Relaxed structures from a DFT study of an O vacancy near the interface of ZrO2/SiO2 on Si(001)

They can include metastable forms and reference structures, such as a clean host or a free molecule. Learned potentials proposed many of the starting structures, and made any amorphous part.

A periodic cell (H4O129Si122Zr33), relaxed in r2SCAN:
288
Lattice="10.8885 0 0 0 10.8885 0 1.0815 -0.3679 38.1182" pbc="T T T"
O 2.863 2.743 0.158
O 8.328 8.134 0.222
Si 4.041 3.87 0.297
Si 2.024 7.076 0.337
Si 9.475 9.288 0.287
Si 1.601 1.748 0.444
Si 4.126 9.421 0.448
Si 7.215 6.99 0.525
Si 7.521 1.812 0.591
Si 9.193 3.592 0.624
Si 0.266 8.16 1.544
Si 2.839 0.073 1.644
Si 8.496 0.037 1.739
Si 5.683 2.799 1.669
Si 3.03 5.492 1.71
Si 8.324 5.4 1.819
Si 5.645 8.213 1.769
Si 0.111 2.782 1.878
Si 4.284 1.4 3.001
Si 9.804 6.814 3.01
Si 1.539 9.543 3.016
Si 1.575 4.183 3.081
Si 4.345 6.817 3.14
Si 7.046 9.591 3.072
Si 9.794 1.312 3.219
Si 6.937 4.119 3.178
Si 5.639 0.044 4.408
Si 2.937 2.761 4.395
Si 2.921 8.203 4.405
Si 8.418 8.181 4.388
Si 0.267 -0.039 4.514
Si 8.357 2.722 4.464
Si 0.226 5.507 4.459
Si 5.65 5.483 4.55
Si 1.616 1.389 5.808
Si 6.99 1.379 5.809
Si 4.26 4.098 5.826
Si 9.743 4.108 5.796
Si 1.577 6.861 5.806
Si 7.066 6.851 5.822
Si 9.744 9.513 5.82
Si 4.293 9.556 5.785
Si 8.369 0.01 7.14
Si 2.958 0.032 7.183
Si 0.221 2.742 7.155
Si 5.643 2.744 7.165
Si 2.917 5.486 7.161
Si 8.399 5.464 7.186
Si 0.213 8.173 7.189
Si 5.669 8.204 7.161
Si 9.723 1.374 8.504
Si 1.568 4.128 8.519
Si 7.006 4.096 8.525
Si 4.301 6.822 8.52
Si 1.576 9.543 8.527
Si 7.033 9.559 8.531
Si 4.32 1.392 8.551
Si 9.749 6.821 8.564
Si 5.698 0.036 9.898
Si 11.061 -0.009 9.861
Si 8.352 2.719 9.882
Si 2.958 2.795 9.867
Si 5.653 5.457 9.893
Si 11.102 5.454 9.914
Si 2.955 8.191 9.887
Si 8.372 8.188 9.908
Si 1.565 1.393 11.108
Si 9.688 4.095 11.23
Si 4.358 9.546 11.231
Si 7.03 1.369 11.319
Si 4.321 4.115 11.306
Si 1.588 6.83 11.25
Si 6.994 6.826 11.257
Si 9.709 9.548 11.3
Si 2.97 0.096 12.436
Si 11.063 2.666 12.471
Si 2.966 5.521 12.64
Si 8.342 5.47 12.613
Si 11.111 8.182 12.614
Si 8.33 -0.029 12.732
Si 5.679 2.737 12.694
Si 5.682 8.19 12.668
Si 1.531 4.049 13.754
Si 1.671 9.616 13.779
Si 4.28 1.32 13.971
Si 9.784 1.335 13.968
Si 9.734 6.825 13.974
Si 7.015 4.128 14.069
Si 4.256 6.923 14.085
Si 7.001 9.491 14.194
Si 2.623 2.521 15.109
Si 10.939 5.191 15.117
Si 0.557 0.189 15.2
Si 8.728 2.977 15.235
Si 3.276 8.775 15.256
Si 5.091 10.406 15.282
Si 5.849 5.77 15.355
Si 8.238 7.855 15.502
O 1.567 1.393 15.655
O 9.846 4.092 15.727
O 7.057 6.773 15.81
H 0.841 5.819 16.2
O 3.054 3.332 16.452
O 8.171 2.205 16.566
O 11.192 10.245 16.596
H 5.364 -0.051 16.683
O 2.479 8.64 16.718
O 5.112 5.409 16.765
O 8.902 8.113 16.992
Si 1.277 9.358 17.565
Si 2.579 3.39 17.998
O 6.465 3.555 17.959
O 10.02 5.928 18.028
Si 7.856 2.731 18.063
O 1.057 3.99 18.112
Si 5.301 4.657 18.174
Si 9.775 7.518 18.235
O 11.216 8.254 18.269
O 2.654 1.909 18.618
O 9.218 3.491 18.553
O 3.813 4.218 18.682
Si 10.495 4.513 18.682
O 1.969 10.261 18.715
O 7.466 1.515 19.029
O 5.922 5.588 19.348
Si 2.055 0.754 19.557
O 8.992 7.754 19.667
O 11.441 1.245 19.948
O 6.632 10.105 20.036
Si 7.524 0.561 20.316
O 10.73 4.765 20.256
O 9.111 0.24 20.517
O 2.935 0.563 20.898
Si 6.368 5.202 20.859
Si 10.382 1.014 21.122
O 7.82 4.558 21.123
Si 9.187 8.007 21.264
Zr 5.957 8.819 21.364
O 5.289 4.149 21.498
O 6.346 6.665 21.577
O 10.378 8.957 21.613
O 7.062 1.226 21.708
O 3.255 5.744 21.749
O 10.021 2.405 21.94
Zr 9.72 4.466 21.869
O 4.111 8.226 21.977
O 9.319 6.605 22.125
O 7.845 8.599 22.079
O 2.858 3.13 22.211
Si 3.899 4.35 22.263
O 1.521 7.643 22.259
O 11.042 0.274 22.411
Si 2.999 7.16 22.473
O 5.319 10.314 22.644
Zr 3.161 1.01 22.818
O 11.297 4.803 23.213
Zr 0.667 9.208 23.204
Zr 7.574 6.633 23.399
O 2.559 9.945 23.373
Zr 6.577 0.857 23.612
O 4.886 1.958 23.688
O 1.613 1.792 23.827
O 3.859 4.571 23.922
O 6.462 5.008 23.931
Zr 10.427 1.525 24.049
O 8.855 4.866 24.006
O 8.409 1.992 24.09
O 3.328 7.179 24.141
O 5.874 7.616 24.133
Zr 1.852 3.812 24.233
Zr 4.419 9.193 24.229
Zr 10.42 6.01 24.829
O 11.453 7.823 24.789
O 10.63 10.594 24.848
O 8.718 7.451 24.87
O 6.244 10.137 24.959
Zr 7.52 3.617 25.146
Zr 5.02 5.926 25.096
O 3.723 0.294 25.191
O 10.98 3.075 25.343
O 6.586 1.666 25.65
O 1.374 5.453 25.57
Zr 4.534 2.196 25.843
O 2.706 3.012 25.999
O 5.59 4.004 26.059
Zr 2.131 7.29 26.145
O 3.719 8.733 26.147
O 6.694 6.262 26.45
O 3.752 6 26.649
O 8.59 9.755 26.629
O 9.767 5.982 26.711
Zr 6.796 -0.232 26.856
Zr 8.29 7.578 26.885
Zr 10.511 10.395 26.925
O 1.471 0.771 27.01
O 1.288 9.112 27.019
Zr 3.035 10.445 27.039
O 7.994 3.734 27.057
O 9.921 1.447 27.16
Zr 0.928 2.721 27.25
O 4.719 0.863 27.482
O 6.463 8.825 27.695
Zr 6.492 4.895 28.03
O 9.976 7.948 28.131
O 1.864 6.833 28.202
O 7.269 1.105 28.336
O 10.392 3.913 28.341
O 2.244 3.733 28.459
Zr 8.894 2.467 28.569
O 4.896 3.638 28.594
Zr 3.348 5.445 28.66
O 8.017 6.178 28.69
Zr 9.955 5.864 28.894
O 5.199 6.378 29.008
O 2.82 9.636 29.025
O 10.611 10.324 29.044
Zr 0.839 8.505 29.144
Zr 5.596 1.847 29.371
O 0.86 1.861 29.545
Zr 5.762 8.325 29.54
O 7.287 3.442 29.574
O 5.392 10.479 29.864
O 3.696 1.478 30.041
O 11.034 6.957 30.284
Zr 2.321 2.946 30.377
O 9.226 1.842 30.477
O 2.859 5.08 30.545
O 7.375 8.216 30.55
Zr 3.567 10.343 30.713
Zr 10.875 0.47 30.785
O 9.526 4.638 30.923
O 4.413 8.451 31.111
O 0.974 9.359 31.065
O 5.823 2.476 31.431
Zr 7.898 3.232 31.596
O 1.948 0.84 31.817
O 1.016 3.653 31.871
Si 7.69 8.41 32.124
Si 10.547 4.495 32.156
O 3.493 3.353 32.262
O 7.042 4.936 32.271
O 9.153 7.857 32.394
Zr 11.146 7.892 32.352
O 9.855 0.054 32.485
O 2.407 7.182 32.469
O 7.427 9.951 32.514
Si 4.818 2.568 32.712
Zr 2.472 5.125 32.705
O 7.794 1.695 32.841
O 11.198 5.818 32.801
O 6.504 7.581 32.949
O 3.179 9.801 32.963
Si 8.384 0.23 33.136
O 4.253 1.083 33.086
Zr 4.061 7.912 33.122
Si 2.736 0.453 33.212
O 9.735 3.604 33.281
O 4.743 5.946 33.265
Si 6.397 5.939 33.325
O 5.435 3.287 34.04
O 11.176 8.757 34.133
O 1.915 0.772 34.528
O 2.405 5.204 34.627
O 7.23 5.836 34.715
O 8.244 0.056 34.758
Si 9.977 3.438 34.938
O 11.499 2.872 35.269
O 3.481 2.535 35.525
O 8.778 2.507 35.458
O 9.655 4.909 35.511
Si 2.545 6.596 35.544
O 9.281 7.471 35.451
Si 1.949 1.955 35.65
Si 5.108 2.789 35.576
Si 10.775 8.153 35.577
O 6.19 1.56 35.732
Si 8.516 6.065 35.694
Si 7.804 1.239 35.77
O 11.864 7.02 35.916
O 5.444 3.806 36.807
O 10.807 9.249 36.809
O 2.917 5.946 37.04
O 1.864 1.272 37.117
O 7.875 6.008 37.184
O 8.16 0.784 37.268
H 10.767 3.645 37.415
H 5.868 9.637 37.365
O 4.125 7.931 38.064

A periodic cell (H4O129Si122Zr33, charge +1, net moment 1 μB), relaxed in r2SCAN:
288
Lattice="10.8885 0 0 0 10.8885 0 1.0815 -0.3679 38.1182" pbc="T T T"
O 2.845 2.697 0.151
O 8.298 8.087 0.213
Si 4.018 3.827 0.323
Si 9.439 9.245 0.322
Si 1.581 1.703 0.44
Si 4.034 9.292 0.411
Si 7.185 6.944 0.539
Si 1.94 6.976 0.477
Si 7.498 1.778 0.596
Si 9.169 3.554 0.633
Si 2.803 -0.002 1.617
Si 0.209 8.124 1.613
Si 5.659 2.75 1.682
Si 8.457 -0.001 1.753
Si 3.022 5.418 1.787
Si 8.294 5.356 1.832
Si 5.596 8.159 1.76
Si 0.09 2.735 1.877
Si 4.25 1.333 2.989
Si 9.756 6.762 3.05
Si 1.514 9.509 3.042
Si 1.539 4.118 3.115
Si 6.999 9.544 3.07
Si 9.769 1.272 3.224
Si 6.91 4.075 3.191
Si 4.331 6.776 3.175
Si 5.608 0.001 4.414
Si 2.913 2.696 4.404
Si 8.373 8.142 4.403
Si 2.898 8.165 4.426
Si 8.336 2.683 4.473
Si 0.199 5.461 4.482
Si 0.239 10.817 4.53
Si 5.636 5.439 4.574
Si 1.592 1.346 5.828
Si 6.965 1.339 5.811
Si 4.235 4.049 5.83
Si 9.717 4.066 5.815
Si 1.553 6.821 5.819
Si 7.041 6.812 5.847
Si 4.27 9.52 5.802
Si 9.713 9.475 5.825
Si 8.347 -0.023 7.146
Si 2.938 -0.005 7.199
Si 5.624 2.707 7.171
Si 11.09 2.707 7.17
Si 2.898 5.446 7.166
Si 8.381 5.429 7.202
Si 11.077 8.139 7.195
Si 5.647 8.17 7.176
Si 9.703 1.341 8.511
Si 1.55 4.096 8.529
Si 6.985 4.062 8.533
Si 4.28 6.786 8.527
Si 1.554 9.507 8.535
Si 7.015 9.528 8.54
Si 4.303 1.359 8.56
Si 9.733 6.789 8.575
Si 5.684 0.008 9.906
Si 11.045 -0.038 9.866
Si 8.337 2.69 9.887
Si 2.946 2.768 9.873
Si 5.638 5.428 9.898
Si 11.09 5.428 9.923
Si 2.938 8.161 9.892
Si 8.358 8.162 9.915
Si 1.552 1.364 11.11
Si 9.674 4.069 11.232
Si 4.343 9.519 11.233
Si 7.018 1.344 11.325
Si 4.308 4.089 11.31
Si 1.576 6.806 11.258
Si 6.979 6.802 11.259
Si 9.696 9.524 11.306
Si 2.96 0.073 12.439
Si 11.054 2.643 12.47
Si 2.959 5.501 12.643
Si 8.334 5.452 12.611
Si 11.103 8.165 12.618
Si 8.323 -0.049 12.737
Si 5.671 2.716 12.696
Si 5.672 8.169 12.669
Si 1.523 4.029 13.748
Si 1.662 9.598 13.788
Si 4.273 1.299 13.969
Si 9.78 1.317 13.97
Si 9.726 6.808 13.971
Si 7.008 4.113 14.065
Si 4.248 6.904 14.087
Si 6.993 9.473 14.194
Si 2.621 2.508 15.102
Si 10.937 5.179 15.108
Si 0.556 0.181 15.206
Si 8.728 2.971 15.223
Si 3.274 8.758 15.257
Si 5.086 10.388 15.282
Si 5.85 5.758 15.351
Si 8.234 7.842 15.498
O 1.565 1.387 15.662
O 9.845 4.083 15.727
O 7.058 6.757 15.815
H 0.842 5.809 16.188
O 3.066 3.333 16.436
O 8.17 2.209 16.559
O 11.196 10.242 16.608
H 5.359 -0.067 16.684
O 2.484 8.631 16.726
O 5.114 5.4 16.765
O 8.903 8.108 16.989
Si 1.283 9.351 17.567
Si 2.596 3.388 17.98
O 6.486 3.568 17.984
O 10.024 5.925 18.023
Si 7.873 2.738 18.053
O 1.074 3.988 18.105
Si 5.31 4.66 18.173
Si 9.781 7.517 18.225
O 11.222 8.249 18.275
O 2.674 1.901 18.591
O 9.238 3.485 18.556
O 3.825 4.21 18.683
Si 10.512 4.512 18.665
O 1.974 10.252 18.726
O 7.493 1.512 19.009
O 5.92 5.604 19.348
Si 2.07 0.758 19.536
O 9.005 7.755 19.666
O 0.573 1.269 19.932
O 6.664 10.114 20.027
O 10.752 4.774 20.242
Si 7.553 0.573 20.298
O 9.137 0.252 20.523
Si 6.381 5.216 20.85
O 2.949 0.584 20.885
Si 10.41 1.035 21.108
O 7.839 4.587 21.127
Si 9.21 8.022 21.255
Zr 5.982 8.829 21.339
O 5.314 4.159 21.503
O 6.355 6.677 21.578
O 10.392 8.98 21.614
O 7.084 1.253 21.683
Zr 9.743 4.488 21.845
O 3.285 5.766 21.759
O 10.046 2.423 21.935
O 4.139 8.252 22.004
O 9.351 6.625 22.129
O 7.861 8.606 22.07
O 2.869 3.159 22.21
Si 3.924 4.367 22.264
O 1.545 7.666 22.259
O 11.086 0.303 22.397
Si 3.022 7.18 22.477
O 5.355 10.332 22.622
Zr 3.171 1.036 22.793
O 11.317 4.829 23.208
Zr 0.691 9.237 23.189
Zr 7.593 6.646 23.381
O 2.584 9.972 23.37
Zr 6.6 0.891 23.575
O 4.907 1.984 23.661
O 1.639 1.824 23.834
O 3.888 4.58 23.929
O 6.481 5.024 23.941
Zr 10.454 1.561 24.023
O 8.876 4.894 24.01
O 8.433 2.025 24.081
O 3.348 7.195 24.147
O 5.899 7.632 24.139
Zr 1.872 3.845 24.225
Zr 4.452 9.213 24.202
Zr 10.448 6.043 24.808
O 11.475 7.858 24.784
O 10.652 10.634 24.838
O 8.743 7.481 24.851
O 6.272 10.174 24.936
Zr 7.554 3.648 25.141
Zr 5.042 5.953 25.097
O 3.748 0.335 25.172
O 11.001 3.11 25.341
O 6.61 1.703 25.631
O 1.396 5.489 25.566
Zr 4.553 2.242 25.799
O 2.727 3.054 26.009
O 5.617 4.036 26.082
Zr 2.152 7.333 26.131
O 3.74 8.772 26.131
O 6.719 6.304 26.451
O 8.624 9.8 26.616
O 3.775 6.039 26.66
O 9.794 6.026 26.702
Zr 6.843 -0.16 26.808
Zr 8.329 7.614 26.851
Zr 10.544 10.444 26.906
O 1.49 0.82 27.006
O 1.311 9.158 27.005
Zr 3.061 10.498 26.997
O 8.02 3.774 27.061
O 9.944 1.491 27.164
Zr 0.953 2.773 27.237
O 4.738 0.929 27.466
O 6.488 8.882 27.641
Zr 6.521 4.941 28.024
O 10.003 7.989 28.128
O 1.884 6.886 28.201
O 7.286 1.153 28.331
O 10.416 3.958 28.345
O 2.256 3.81 28.473
Zr 8.919 2.513 28.563
O 4.912 3.718 28.638
Zr 3.375 5.514 28.661
O 8.043 6.222 28.686
Zr 9.98 5.912 28.886
O 5.229 6.448 29
O 2.832 9.695 28.993
O 10.638 10.367 29.048
Zr 0.86 8.55 29.133
Zr 5.623 1.913 29.352
Zr 5.823 8.388 29.453
O 0.896 1.907 29.559
O 7.312 3.479 29.577
O 5.4 10.51 29.864
O 3.714 1.536 30.021
O 11.054 7.007 30.294
Zr 2.343 3.012 30.37
O 9.259 1.876 30.477
O 7.412 8.278 30.51
O 2.861 5.186 30.574
Zr 3.555 10.434 30.65
Zr 10.891 0.508 30.777
O 9.551 4.678 30.938
O 4.389 8.443 31.003
O 1.028 9.393 31.068
O 5.851 2.501 31.432
Zr 7.928 3.253 31.595
O 1.988 0.871 31.811
O 1.058 3.7 31.885
Si 7.716 8.43 32.087
O 3.541 3.43 32.241
Si 10.578 4.529 32.164
O 7.015 4.937 32.274
Zr 11.164 7.932 32.347
O 9.168 7.875 32.391
O 9.859 0.027 32.466
O 7.419 9.954 32.519
O 2.44 7.25 32.576
Si 4.849 2.626 32.714
Zr 2.514 5.194 32.693
O 7.824 1.704 32.822
O 11.241 5.856 32.802
O 6.499 7.577 32.866
Zr 4.191 8.012 32.889
O 3.27 9.847 32.938
Si 8.393 0.233 33.127
O 4.274 1.151 33.1
Si 2.778 0.494 33.203
O 9.758 3.623 33.274
Si 6.375 5.943 33.323
O 4.714 6.009 33.298
O 5.437 3.339 34.059
O 11.202 8.688 34.187
O 1.925 0.768 34.509
O 8.249 0.062 34.746
O 2.355 5.127 34.672
O 7.18 5.865 34.719
Si 9.969 3.441 34.937
O 11.491 2.869 35.267
O 8.766 2.513 35.442
O 9.193 7.488 35.448
O 3.47 2.538 35.518
O 9.624 4.92 35.486
Si 1.942 1.943 35.647
Si 5.099 2.796 35.585
Si 10.691 8.131 35.61
O 6.183 1.565 35.71
Si 8.47 6.059 35.703
Si 7.797 1.24 35.764
Si 2.259 6.279 35.79
O 11.676 6.897 36.005
O 5.417 3.797 36.83
O 10.792 9.21 36.837
O 1.851 1.244 37.101
O 2.685 5.718 37.246
O 7.844 5.967 37.19
O 8.146 0.774 37.255
H 5.75 9.477 37.299
H 10.721 3.607 37.414
O 4.038 7.772 38.026

A periodic cell (H4O129Si122Zr33, charge +2), relaxed in r2SCAN:
288
Lattice="10.8885 0 0 0 10.8885 0 1.0815 -0.3679 38.1182" pbc="T T T"
O 2.856 2.565 0.157
O 8.267 8.068 0.151
Si 3.765 8.969 0.244
Si 3.961 3.756 0.367
Si 1.57 6.746 0.414
Si 9.374 9.258 0.357
Si 1.601 1.563 0.473
Si 7.22 6.866 0.509
Si 7.469 1.759 0.66
Si 9.157 3.468 0.712
Si 5.469 8.005 1.612
Si 2.759 10.686 1.564
Si 5.595 2.68 1.71
Si 2.842 5.315 1.736
Si 0.087 8.072 1.657
Si 8.347 10.822 1.796
Si 0.075 2.594 1.892
Si 8.268 5.29 1.859
Si 4.193 1.194 2.952
Si 6.86 9.416 3.005
Si 1.467 4 3.137
Si 4.217 6.668 3.095
Si 9.679 6.697 3.098
Si 1.451 9.414 3.054
Si 9.705 1.177 3.245
Si 6.855 4.005 3.2
Si 2.855 2.569 4.386
Si 2.844 8.068 4.409
Si 8.254 8.06 4.394
Si 5.537 10.779 4.398
Si 8.283 2.61 4.479
Si 0.137 5.37 4.492
Si 5.535 5.36 4.538
Si 0.174 10.722 4.542
Si 6.905 1.243 5.789
Si 1.526 1.256 5.832
Si 4.17 3.945 5.806
Si 9.652 3.99 5.826
Si 1.501 6.73 5.813
Si 6.939 6.727 5.836
Si 4.199 9.43 5.798
Si 9.628 9.383 5.812
Si 8.288 10.788 7.141
Si 5.569 2.619 7.152
Si 11.034 2.631 7.171
Si 2.845 5.352 7.155
Si 8.304 5.356 7.192
Si 5.578 8.094 7.179
Si 11.011 8.053 7.177
Si 2.876 10.8 7.197
Si 9.646 1.265 8.505
Si 1.495 4.02 8.528
Si 6.924 3.98 8.521
Si 4.219 6.703 8.521
Si 1.488 9.426 8.523
Si 6.956 9.454 8.536
Si 4.247 1.282 8.551
Si 9.668 6.713 8.564
Si 5.633 -0.059 9.902
Si 8.286 2.622 9.88
Si 2.899 2.697 9.868
Si 5.588 5.355 9.888
Si 11.035 5.361 9.916
Si 2.881 8.087 9.879
Si 8.308 8.096 9.91
Si 10.993 10.78 9.857
Si 1.504 1.293 11.101
Si 9.624 4.003 11.226
Si 6.93 6.733 11.25
Si 4.29 9.45 11.222
Si 6.971 1.281 11.32
Si 4.262 4.024 11.305
Si 1.524 6.743 11.252
Si 9.648 9.46 11.3
Si 2.915 0.009 12.432
Si 11.013 2.582 12.46
Si 2.92 5.447 12.634
Si 8.29 5.393 12.606
Si 11.064 8.113 12.613
Si 8.285 -0.104 12.731
Si 5.633 2.661 12.691
Si 5.63 8.109 12.658
Si 1.486 3.973 13.731
Si 1.619 9.546 13.794
Si 4.235 1.242 13.955
Si 9.743 1.263 13.967
Si 9.688 6.756 13.958
Si 6.967 4.059 14.066
Si 4.209 6.852 14.084
Si 6.957 9.417 14.181
Si 2.597 2.469 15.091
Si 10.908 5.133 15.088
Si 0.528 0.146 15.21
Si 8.701 2.928 15.215
Si 5.821 5.719 15.347
Si 3.244 8.714 15.256
Si 5.055 10.338 15.269
Si 8.211 7.798 15.492
O 1.537 1.356 15.659
O 9.816 4.043 15.715
O 7.037 6.711 15.808
H 0.817 5.765 16.164
O 3.062 3.307 16.412
O 8.167 2.176 16.567
O 11.181 10.223 16.624
H 5.329 -0.116 16.67
O 2.476 8.616 16.739
O 5.091 5.389 16.771
O 8.886 8.072 16.983
Si 1.275 9.335 17.578
Si 7.889 2.739 18.049
Si 2.61 3.364 17.961
O 6.522 3.597 17.977
O 10.022 5.906 18.021
O 1.093 3.974 18.1
Si 5.316 4.653 18.175
Si 9.776 7.498 18.218
O 11.214 8.228 18.279
O 2.683 1.87 18.558
O 9.264 3.463 18.559
O 3.841 4.169 18.68
Si 10.531 4.498 18.654
O 1.956 10.231 18.751
O 7.489 1.532 19.021
O 5.91 5.604 19.359
Si 2.078 0.753 19.528
O 9.015 7.75 19.671
O 0.596 1.298 19.938
O 6.695 10.134 20.039
O 10.777 4.774 20.234
Si 7.578 0.597 20.304
O 9.161 0.283 20.535
O 2.962 0.605 20.884
Si 6.399 5.233 20.853
Si 10.435 1.067 21.113
O 7.865 4.621 21.137
Si 9.242 8.041 21.25
Zr 6.013 8.845 21.336
O 5.35 4.174 21.533
O 6.374 6.695 21.582
O 10.42 9.007 21.61
O 7.115 1.286 21.689
Zr 9.774 4.519 21.835
O 3.326 5.79 21.795
O 10.075 2.453 21.949
O 4.17 8.283 22.033
O 9.393 6.652 22.141
O 7.89 8.619 22.071
O 2.893 3.194 22.228
Si 3.962 4.388 22.292
O 1.577 7.692 22.276
O 11.118 0.339 22.406
Si 3.054 7.207 22.497
O 5.401 10.356 22.624
Zr 3.191 1.072 22.782
O 11.343 4.86 23.218
Zr 0.722 9.275 23.183
Zr 7.62 6.674 23.375
O 2.616 10.01 23.378
Zr 6.634 0.927 23.57
O 4.941 2.02 23.647
O 1.675 1.864 23.855
Zr 10.492 1.609 24.029
O 3.927 4.59 23.965
O 8.905 4.938 24.026
O 6.504 5.059 23.965
O 8.47 2.066 24.095
O 5.93 7.663 24.148
Zr 1.895 3.886 24.24
O 3.379 7.22 24.17
Zr 4.49 9.247 24.196
Zr 10.484 6.097 24.797
O 8.773 7.532 24.84
O 11.508 7.911 24.791
O 10.697 -0.204 24.851
O 6.295 10.219 24.95
Zr 7.591 3.694 25.142
Zr 5.071 5.997 25.121
O 3.779 0.395 25.172
O 11.045 3.152 25.368
O 6.636 1.759 25.63
O 1.428 5.543 25.569
Zr 4.581 2.307 25.768
O 2.76 3.113 26.047
O 5.653 4.089 26.129
Zr 2.185 7.387 26.134
O 3.776 8.823 26.128
O 6.75 6.377 26.464
O 8.657 9.88 26.601
O 3.813 6.098 26.705
O 9.838 6.104 26.703
Zr 6.875 -0.088 26.805
Zr 8.368 7.691 26.829
Zr 10.584 10.496 26.902
O 1.529 0.884 27.039
O 1.357 9.223 26.999
Zr 3.105 10.564 26.978
O 8.065 3.854 27.06
O 9.993 1.548 27.181
Zr 1.014 2.844 27.266
O 4.768 1.013 27.471
O 6.552 8.945 27.65
Zr 6.554 5.022 28.031
O 10.053 8.092 28.1
O 1.895 6.943 28.211
O 7.311 1.228 28.337
O 10.455 4.041 28.369
Zr 8.952 2.589 28.528
O 2.3 3.928 28.526
O 4.938 3.82 28.709
Zr 3.418 5.625 28.713
O 8.095 6.309 28.696
Zr 10.038 6.013 28.857
O 5.294 6.527 29.021
O 2.9 9.732 28.967
Zr 0.921 8.633 29.123
O 10.706 10.443 29.067
Zr 5.651 1.995 29.345
Zr 5.93 8.454 29.466
O 0.989 2.012 29.582
O 7.352 3.561 29.567
O 5.446 10.542 29.878
O 3.762 1.599 30.042
O 11.081 7.13 30.303
O 9.325 1.97 30.45
Zr 2.425 3.119 30.407
O 7.496 8.408 30.578
Zr 3.593 10.479 30.625
O 2.889 5.326 30.664
Zr 10.967 0.616 30.754
O 9.606 4.74 31.027
O 4.447 8.429 30.981
O 1.182 9.475 31.062
O 5.915 2.558 31.445
Zr 7.978 3.348 31.542
O 2.075 0.942 31.836
O 1.14 3.787 31.944
Si 7.84 8.546 32.143
Si 10.667 4.628 32.219
O 7.018 5.009 32.23
O 3.638 3.554 32.277
Zr 11.284 8.06 32.348
O 9.955 0.137 32.436
O 9.295 7.993 32.422
O 7.528 10.054 32.635
Si 4.934 2.72 32.738
O 7.947 1.843 32.828
Zr 2.591 5.286 32.782
O 11.33 5.992 32.783
O 2.572 7.335 32.769
O 6.657 7.648 32.941
Zr 4.361 8.095 32.866
O 3.444 9.919 32.892
Si 8.52 0.373 33.137
O 4.356 1.258 33.146
Si 2.894 0.543 33.195
O 9.918 3.787 33.428
Si 6.54 6.003 33.365
O 4.88 6.123 33.5
O 5.493 3.431 34.102
O 11.24 8.97 34.152
O 2.05 0.687 34.526
O 7.605 5.799 34.604
O 2.045 5.053 34.734
O 8.498 0.298 34.765
Si 10.205 3.46 35.016
O 11.624 2.747 35.347
O 9.378 7.573 35.416
O 3.558 2.492 35.552
Si 5.173 2.833 35.611
O 8.854 2.797 35.565
O 10.313 5.077 35.645
Si 10.8 8.4 35.58
O 6.328 1.67 35.701
Si 2.077 1.816 35.694
Si 8.757 6.132 35.692
Si 7.945 1.421 35.792
Si 1.212 5.676 35.94
O 11.898 7.242 35.895
O 5.399 3.803 36.895
O 10.772 9.346 36.895
O 1.927 1.082 37.109
O 8.099 5.828 37.108
H 5.412 9.138 37.088
O 8.261 0.859 37.246
O 1.869 5.392 37.383
H 10.656 3.431 37.453
O 3.736 7.448 37.86
